DFT results

outward migration of fluorine at Nb(110), 1.6 F nm⁻², initial state: lowest-energy site 2.15–4.3 Å deep, final state: lowest-energy site ≤ 2.15 Å deep / BEEF-vdW + harmonic transition-state theory on rescaled rev-vdW-DF2 geometries and vibrations (remark: not checked against measurements) / log10 of the rate constant in s⁻¹ (200 °C) 4.0 / log10 of the rate constant in s⁻¹ (300 °C) 5.6 / log10 of the rate constant in s⁻¹ (400 °C) 6.6
ZrSiO4 with an amorphous structure, reaction Si-O + H2 → Si-H + H-O of one molecule with one Si-O bond, one site chosen for a low-lying TS, bond length 1.59 Å, attacked Si neighbors: 4 O, leaving O neighbors: 1 Si + 1 Zr, Si–O–Zr angle: 126° / transition-state theory on r²SCAN+rVV10 (remark: not checked against measurements; a learned potential made the glass; other bonds change too; may be several orders of magnitude too high; the search is unsure in glasses with a metal; the highest of 2 saddles; the attacked bond doesn't fully break; no tunnelling or back reaction) / log10 of the rate constant in s⁻¹ (once the molecule is beside the bond, 25 °C) -11.5 / log10 of the rate per bond in s⁻¹ (in equilibrium with the gas at 1 bar, 25 °C) -19.8
H ingress at the Si-terminated (110) face of Mo3Si, H coverage 10.3 nm⁻² (7 atoms/cell), the most weakly held adatom going from its lowest-energy surface site to its lowest-energy site at depth ≤2.15 Å, the rest remaining adsorbed, no tunneling / BEEF-vdW + harmonic transition-state theory on rescaled rev-vdW-DF2 geometries and vibrations (remark: not checked against measurements; a lower route may have been missed) / log10 of the rate constant in s⁻¹ (200 °C) 1.7 / log10 of the rate constant in s⁻¹ (300 °C) 3.7 / log10 of the rate constant in s⁻¹ (400 °C) 5.1
H diffusion from a deeper to a shallower site at Si/Ti-terminated TiSi(210), axes b < c < a, the most weakly bound atom of an adsorbed layer of 10.3 H atoms/nm² (10 per cell), with the others left on the surface, from its most stable site 2.15 to 4.3 Å deep to that up to 2.15 Å deep, no tunneling / BEEF-vdW + harmonic transition-state theory on rescaled rev-vdW-DF2 geometries and vibrations (remark: not checked against measurements; the saddle leads to a state with another adatom moved) / log10 of the rate constant in s⁻¹ (200 °C) 4.8 / log10 of the rate constant in s⁻¹ (300 °C) 6.3 / log10 of the rate constant in s⁻¹ (400 °C) 7.3
near-surface diffusion of atomic S into the Pd(111) slab, θ_S = 1.7 atoms/nm², lowest surface minimum → lowest subsurface minimum ≤ 2.15 Å deep / rev-vdW-DF2 + harmonic transition-state theory (remark: not checked against measurements) / log10 of the rate constant in s⁻¹ (200 °C) -5.3 / log10 of the rate constant in s⁻¹ (300 °C) -2.2 / log10 of the rate constant in s⁻¹ (400 °C) 0.0
Al2SiO5 with an amorphous structure, reaction Al-O + NH3 → Al-NH2 + H-O of one molecule with one Al-O bond, one typical reaction site, bond length 1.8 Å, first shell of the attacked Al: 4 O, of the leaving O: 1 Si and 2 Al at 92° and 138° to the bond / transition-state theory on r²SCAN+rVV10 (remark: not checked against measurements; a learned potential made the glass; other bonds change too; may be several orders of magnitude too high; the search is unsure in glasses with a metal; rough, as the saddle's unstable mode wasn't resolved; no tunnelling or back reaction) / log10 of the rate constant in s⁻¹ (once the molecule is beside the bond, 25 °C) -34.1 / log10 of the rate per bond in s⁻¹ (in equilibrium with the gas at 1 bar, 25 °C) -41.8
inward diffusion of O at the Si-terminated hexagonal MoSi2(10-11) surface, θ_O = 1.4 atoms/nm², lowest surface minimum → lowest subsurface minimum ≤ 2.15 Å deep / BEEF-vdW + harmonic transition-state theory on rescaled rev-vdW-DF2 geometries and vibrations (remark: not checked against measurements; the saddle leads to a state with a displaced host atom) / log10 of the rate constant in s⁻¹ (200 °C) -14.8 / log10 of the rate constant in s⁻¹ (300 °C) -9.9 / log10 of the rate constant in s⁻¹ (400 °C) -6.5
a-SiO_x with x = 1.75 (simulation cell: Si40O70), reaction Si-Si + H2 → Si-H + H-Si of one molecule with one Si-Si bond, cleaving one typical 2.35 Å bond, attacked Si center with 3 O and 1 Si ligands, leaving Si with 3 O and 1 Si, angles to the bond at the leaving atom 105°, 112° and 116° / transition-state theory on r²SCAN+rVV10 (remark: not checked against measurements; the glass is a bond-switching model; other bonds change too; may be several orders of magnitude too high; no tunnelling or back reaction) / log10 of the rate constant in s⁻¹ (once the molecule is beside the bond, 25 °C) -37.9 / log10 of the rate per bond in s⁻¹ (in equilibrium with the gas at 1 bar, 25 °C) -40.7
out-diffusion of C at Si-terminated MnP-structured RhSi(011), axes b < a < c, 1.3 C atoms/nm², from its most stable site 2.15 to 4.3 Å deep to that up to 2.15 Å deep / r²SCAN+rVV10 + harmonic transition-state theory on rescaled rev-vdW-DF2 geometries and vibrations (remark: not checked against measurements; a whole plane shifted sideways, so it may depend on the slab's size) / log10 of the rate constant in s⁻¹ (200 °C) 0.4 / log10 of the rate constant in s⁻¹ (300 °C) 2.6 / log10 of the rate constant in s⁻¹ (400 °C) 4.2
diffusion of P toward the bulk at the Si/Ti-terminated Ti5Si3(0001) surface, 2.1 P atoms/nm², from the lowest-energy site within 2.15 Å below the surface to the lowest-energy site at a depth of 2.15–4.3 Å / RPBE + harmonic transition-state theory on rescaled rev-vdW-DF2 geometries and vibrations (remark: not checked against measurements) / log10 of the rate constant in s⁻¹ (200 °C) -23.3 / log10 of the rate constant in s⁻¹ (300 °C) -16.9 / log10 of the rate constant in s⁻¹ (400 °C) -12.5
outward migration of hydrogen at Ti(0001), 1.9 hydrogen atoms nm⁻², deeper (2.15–4.3 Å) to shallow (≤ 2.15 Å) subsurface site, each the most stable in its range, no quantum tunneling / rev-vdW-DF2 + harmonic transition-state theory (remark: this method missed its lab check; magnetic, but relaxed without spin) / log10 of the rate constant in s⁻¹ (200 °C) 7.5 / log10 of the rate constant in s⁻¹ (300 °C) 8.5 / log10 of the rate constant in s⁻¹ (400 °C) 9.2
non-crystalline SiO2 with 1 mol of OH per 6 mol of Si (simulation cell Si36O75H6), reaction Si-OH + H2S → Si-SH + H2O of one molecule with one Si-OH bond, one bond selected for low product energy, r = 1.62 Å, CN(attacked Si) = 4 O, CN(leaving O) = 1 H + 1 Si, angle at the leaving atom 118° / transition-state theory on r²SCAN+rVV10 (remark: not checked against measurements; the glass is a bond-switching model; may be several orders of magnitude too high; no tunnelling or back reaction) / log10 of the rate constant in s⁻¹ (once the molecule is beside the bond, 25 °C) -24.1 / log10 of the rate per bond in s⁻¹ (in equilibrium with the gas at 1 bar, 25 °C) -24.1
outward diffusive transport of oxygen at the stepped (211)-oriented Ir surface, subsurface (up to 2.15 Å deep) → surface, most stable site of each, for the weakest-bound O at 5.5 atoms/nm² (4/cell), others still adsorbed / rev-vdW-DF2 + harmonic transition-state theory (remark: not checked against measurements; the highest saddle may be that of a move along the surface; rough, as the saddle is mainly a motion of other atoms; the saddle leads to a state with a displaced host atom) / log10 of the rate constant in s⁻¹ (200 °C) 12.8 / log10 of the rate constant in s⁻¹ (300 °C) 12.9 / log10 of the rate constant in s⁻¹ (400 °C) 12.9
inward diffusion of S on N-terminated ε-TaN (10-11), 1.2 S atoms/nm², from the most stable surface site to the most stable site 2.15–4.3 Å below the surface / r²SCAN+rVV10 + harmonic transition-state theory on rescaled rev-vdW-DF2 geometries and vibrations (remark: not checked against measurements; rough, as the saddle is mainly a motion of other atoms; the saddle leads to a state with a displaced host atom) / log10 of the rate constant in s⁻¹ (200 °C) -100.6 / log10 of the rate constant in s⁻¹ (300 °C) -81.0 / log10 of the rate constant in s⁻¹ (400 °C) -67.1
migration of the C atom from a deeper site toward the Si-terminated (021) surface of ZrSi2, axes c < a < b, 1.6 C atoms/nm², from its most stable site 2.58 to 5.16 Å deep to that up to 2.58 Å deep / RPBE + harmonic transition-state theory on rescaled rev-vdW-DF2 geometries and vibrations (remark: not checked against measurements) / log10 of the rate constant in s⁻¹ (200 °C) 4.4 / log10 of the rate constant in s⁻¹ (300 °C) 6.0 / log10 of the rate constant in s⁻¹ (400 °C) 7.0
outward migration of nitrogen at W(100), 1.2 N nm⁻², initial state: lowest-energy site 2.15–4.3 Å deep, final state: lowest-energy site ≤ 2.15 Å deep / RPBE + harmonic transition-state theory on rescaled rev-vdW-DF2 geometries and vibrations (remark: the same calculation in rev-vdW-DF2 missed its lab check) / log10 of the rate constant in s⁻¹ (200 °C) 4.9 / log10 of the rate constant in s⁻¹ (300 °C) 6.3 / log10 of the rate constant in s⁻¹ (400 °C) 7.3